| Crystal | measured | Method | Calculated largest E_g near the Fermi energy [eV] | Calculated HOMO-LUMO energy gap ΔE_HL [eV] |
|---|---|---|---|---|
| LiNbO3-type ZnSnO3 | band gap = 3.4 eV | DFT-HSE06 | 3.088 | 3.088 |